When the etch step (*CH2)2(*O)SiF + H(g) → (*CH2)(*O)SiHF + *CH2• (H• breaking the Si-C back bond, from the Si side; CH2 in place of two of the site's O neighbours) on α-cristobalite SiO<sub>2</sub>(101) with a single-silanol density of 4.9 × 10^14 cm⁻² (lateral cell area of 1.63 nm²) is calculated with transition-state theory on ωB97M-V//r2SCAN+rVV10 with a CCSD(T) cluster correction (remark: this method missed its lab check on barriers; semilocal DFT tends to lower or remove radicals' barriers), the base-10 logarithm of the forward rate per unoccupied site in s⁻¹, from the gas at 1 Torr, 25 °C is -12.1, the base-10 logarithm of the forward rate per unoccupied site in s⁻¹, from the gas at 1 Torr, 250 °C is -4.9 and the base-10 logarithm of the forward rate per unoccupied site in s⁻¹, from the gas at 1 Torr, 600 °C is -1.2.